First-principles data

GeSi2N4 in Cc, neutral Si vacancy (site 1 of 2), 28-atom cell, from the pure elements by PBE => E_f 9.72 eV
PbS2 in I4/mcm, No. 140, neutral point defect V_S, S-rich case, periodic cell with 24 atoms by RPBE (remark: doubtful: it includes the strain energy of another functional's geometry) => E_f 0.09 eV
ordered Zr0.25Ti1.75N in Amm2, No. 38, neutral point defect V_Ti (site 3 of 4), 24-atom supercell, referenced to the pure elements by PBE => E_f 3.71 eV
CSi3 in P-4m2, No. 115, neutral point defect V_Si (next to 2 C), Si-rich case, periodic cell with 32 atoms by PBEsol => E_f 0.75 eV
ordered Ga0.5Al0.5N in P3m1, No. 156, neutral point defect Al_Ga, referenced to the elemental phases, 36 atoms per supercell, biaxial ε∥ = +0.5% in (0001) by PBE+D3(BJ) (remark: doubtful: it includes the strain energy of another functional's geometry) => E_f -1.86 eV
Ac3In in P63/mmc, No. 194, neutral point defect V_Ac, Ac-rich case, periodic cell with 24 atoms by r2SCAN => E_f 0.60 eV
Zn3SeTe2 in Cmc21, No. 36, neutral point defect V_Te (site 2 of 2), 24-atom supercell, referenced to the pure elements by PBE+D3(BJ) (remark: doubtful: it includes the strain energy of another functional's geometry) => E_f 3.26 eV
ordered GeS0.25Se1.75 in C2, No. 5, neutral point defect V_Ge (next to 4 Se), 36-atom supercell, referenced to the pure elements by PBE => E_f 2.25 eV
AlB2-type HfB2 in P6/mmm, No. 191, neutral point defect O_i, B-rich case, periodic cell with 24 atoms by PBEsol (remark: doubtful: it includes the strain energy of another functional's geometry) => E_f 1.92 eV
Al3NO3 in R-3m, No. 166, neutral point defect N_i, 28-atom supercell, referenced to the pure elements by PBEsol (remark: doubtful) => E_f 5.46 eV
V6GaGe in Pm-3, No. 200, neutral point defect Vac_Ge, 32-atom supercell, referenced to the pure elements by PBEsol => E_f 4.68 eV
ordered Cd0.5Zn0.5Se in R3m, No. 160, neutral point defect Cd_Zn, 28-atom supercell under +2% (0001) biaxial strain ({111} of the parent cubic lattice), pure-element chemical potentials by PBE+D3(BJ) => E_f 0.00 eV